DFT results

crystal; space group; theory; remark; calculated bandgap energy [eV]; measured
Ge2 La1 Os2; #139; r²SCAN; -; 0.0; -
Ca1 I3 In1; #62; HSE; -; 3.6; -
Ag23 As7 Hg1 O32 S1; #5; HSE; -; 1.3; -
zinc-blende magnesium selenide; #216; TASK; -; 5.1; band gap 4.05 eV (zinc blende, 300 K)
Fe1 La1 Mg1 O5 Sr1; #99; HSE; -; 3.7; -
Ni8N; Pmma; r²SCAN; -; 0.0; -
Tb2MgNi9Cu3B3; R-3m; r²SCAN; 4f levels left out; 0.0; -
O12 Sr4 Ti3 Zr1; #47; r2SCANh; -; 3.3; -
Al4 Ge3 O12; #10; r²SCAN; -; 3.6; -
Ba1 C2 K4 N4 O1; #12; r²SCAN; -; 3.2; -
TlSe-type thallium indium diselenide; -; DD-r2SCANH with spin-orbit coupling; -; 1.2; band gap 1.22 eV (single crystal, 300 K, indirect)
Zr2NbC3; Immm; r²SCAN; -; 0.0; -